At the hybrid DFT (HSE06) level, substitutional Hg on the Zn site (Hg$_\text{Zn}$) in ZnBi$_2$MnO$_6$ (R3) (sublattice concentration 1/4) shows a cell length a of 5.603 Å, a c of 13.84 Å, an average of the 6 shortest interatomic distances from the doping site of 2.320 Å and a relative variation of the volume per atom of 3.356 %.

According to r2SCAN+SOC, the (100) SrYGa$_4$ surface (I-4m2) (d$_{slab}$ = 8.4 Å) (remark: doubtful: it includes the strain energy of another functional's geometry) has a surface energy of 1.1 J m⁻².